Computed values

monoclinic hafnia, substitutional C on the O site next to substitutional La on the Hf site, charge 0, spin 1/2, on the O site with 4 Hf at a mean 2.20 Å, about C1 symmetry, nucleus: Hf with 6 O at 2.02 to 2.21 Å and 1 C at 2.49 Å, 2.49 Å from the atom with the most spin by HSE06 hybrid DFT (remark: the isotropic part lacks core polarization) -> isotropic hyperfine coupling constant of ¹⁷⁷Hf 80.6 MHz, axial part (A∥ − A_iso)/2 of the ¹⁷⁷Hf hyperfine tensor 12.0 MHz
HZO (Pc, monoclinic), substitutional Al on the Hf site next to substitutional Ti on the Hf site, polar orthorhombic phase, Hf and Zr in alternate (001) planes, charge 0, spin 1/2, about C1 symmetry, nucleus: Hf with 7 O at 2.05 to 2.30 Å, 3.61 Å from the atom with the most spin by PBEsol on HSE06 geometries (remark: a lower, rearranged state exists; the isotropic part lacks core polarization) -> isotropic hyperfine coupling constant of ¹⁷⁷Hf -8.98 MHz, axial part (A∥ − A_iso)/2 of the ¹⁷⁷Hf hyperfine tensor 0.42 MHz